Computed values

Calculations on the hydrogen interstitial in Cu$_6$NbVTe$_8$ (No. 111) with r2SCAN+rVV10 with HSE06 band edges yield an emission FWHM at 300 K for hole capture in charge state -1 of 0.22 eV.